Calculated properties

## In7P3As4 (Imm2, No. 44), point defect As_In (q = 0) (site 2 of 4), 28-atom cell, μ_i = μ_i(pure element)
PET-OMat-S (machine-learned potential) results
E_f: 1.45 eV

## Sc2HfIn (P4/mmm)
HSE results
DOS near E_F (about ±0.4 eV): 0.745 states/eV per atom

## Bi3SbSi6S18 (P3, No. 143)
GGA-PBEsol results
remark: doubtful: the cell and its end members may not have kept one structure
enthalpy of mixing ΔH_mix from the P63/m end members Bi2Si3S9 and Sb2Si3S9: 0.887 meV/atom

## Y4AuAl3 (P4/mmm, No. 123), point defect Y_i (q = 0), 32-atom cell, μ_i = μ_i(pure element)
mBEEF results
remark: doubtful: it includes the strain energy of another functional's geometry
E_f: 2.47 eV

## Ir3Rh2 (I4/mmm, No. 139)
r²SCAN results
volume: 14.0 Å³/atom

## MgLaSi2 (I41/amd), (110) surface, 7.6 Å film
HSE results
remark: doubtful
DOS near E_F (about ±0.2 eV): 0.264 states/eV per atom

## ordered Mg0.5Hg0.5Te (I-42d, No. 122), (110) slab, d_slab = 13.7 Å
N12 results
E_surf: 0.17 J/m²

## ordered Hf0.25Zr0.75Co (Pmmm, No. 47)
HSEsol results
DOS near E_F (about ±0.4 eV): 0.927 states/eV per atom

## LaRu (P6_3/mmc, No. 194)
GGA-PBEsol results
bulk modulus: 93 GPa

## La3MnInS7 (P63)
MACE-MPA-0 (machine-learned potential) results
remark: not the ground state
ΔH_f: -1.61 eV per atom

## RuCo2PtAl4 (Cmmm, No. 65), point defect Al_Ru (q = 0), 32-atom cell, μ_i = μ_i(pure element)
r²SCAN results
E_f: 1.36 eV

## MgHfNiZn (F-43m, No. 216)
GGA-PBEsol results
remark: without LO-TO splitting
maximum zone-center phonon frequency (no LO-TO splitting): 284 cm^-1

## CaTa2O6 (C2/m), (010) surface, 3.8 Å film
MACE-MPA-0+D3(BJ) (machine-learned potential) results
E_surf: 0.97 J/m²

## ordered MoSe1.5Te0.5, point defect S_Se (site 2 of 3) in a sheet, 1 in every 18 substituted
GGA-PBEsol results
remark: doubtful
E_vac − E_VBM: 5.42 eV

## ZrTa2MoC3 (Cm, No. 8)
GGA-PBEsol results
DOS near E_F (about ±0.4 eV): 0.332 states/eV per atom

## ordered In0.6Al0.4Sb (R3m, No. 160)
r²SCAN results
lattice parameter along the a axis: 4.527 Å
cell parameter along the c axis: 55.45 Å

## BaIn2O4 (P2_1/m, No. 11), point defect Tl_In (site 1 of 2), 1 in every 8 substituted
GGA-PBEsol results
ΔE_sub: 2.26 eV

## V4Rh4Co (I4/mmm, No. 139), point defect Pd_Rh, 1 in every 12 substituted
r2SCAN+SOC results
DOS near E_F (about ±0.4 eV): 1.034 states/eV per atom

## Pd3Se (Cmcm, No. 63), (100) slab, d_slab = 3.8 Å
HISS results
theoretical bandgap energy: 0.00 eV

## Hf5Fe4Cu (P4/mmm, No. 123)
GGA-PBEsol results
elastic constant C33: 295.6 GPa
elastic constant C44: 64.11 GPa
ν_VRH: 0.309
longitudinal sound speed in the polycrystalline material: 4.646 km s⁻¹
polycrystalline transverse sound velocity: 2.442 km s⁻¹
Debye temperature from elastic constants: 328.4 K

## Ti3AuAl2 (Cmmm, No. 65), (010) slab, d_slab = 17.6 Å
HSE results
WF: 4.16 eV

## Cr2RhN (P-6m2, No. 187), point defect V_Cr (q = 0), 36-atom supercell
HSE results
DOS near E_F (about ±0.4 eV): 0.659 states/eV per atom

## In5P4As (I-4), (100) surface, 18.7 Å film
MS2 results
electron affinity: 3.60 eV

## Mo2Sn3Te10 (C2/m)
r²SCAN results
ΔH_f: -0.10 eV per atom

## SrIrRh2In4 (C2/m, No. 12)
HSE results
theoretical bandgap energy: 0.00 eV

## diindium trisulfide (In2S3) (R-3c, No. 167)
DD-RSH-CAM results
theoretical largest eigenvalue gap in the neighborhood of the Fermi level: 1.383 eV
theoretical HOMO-LUMO gap: 1.383 eV
experiment: In2S3 (β, I41/amd): band gap 2.1 eV (indirect)

## RhTe6Cl3 (R-3c, No. 167), point defect Te_i (q = 0), 40-atom cell, μ_i = μ_i(pure element)
LDA results
remark: doubtful: it includes the strain energy of another functional's geometry
E_f: 0.80 eV

## K3InP2 (C2/c, No. 15), point defect S_P, 1 in every 8 substituted
HSE results
ΔE_sub: -0.61 eV

## CuTeSe (P2_13, No. 198), (110) slab, d_slab = 8.9 Å
GGA-PBEsol results
WF: 5.03 eV

## Sc4FeCo3, thin film exposing the (100) face, thickness ≈ 9 Å, indexed as {110} in the underlying cubic cell, Ru substituted for the outermost Co
HSE results
total magnetic moment per atom: 0.35 μB per atom

## Sm-type elemental lithium, (0001) slab, d_slab = 14.9 Å
PET-MAD-S 1.6 (machine-learned potential) results
E_surf: 0.52 J/m²

## Zr4NiGe (I422, No. 97), point defect Sb_Ge, 1 in every 4 substituted
GGA-PBEsol results
ΔE_sub: 0.45 eV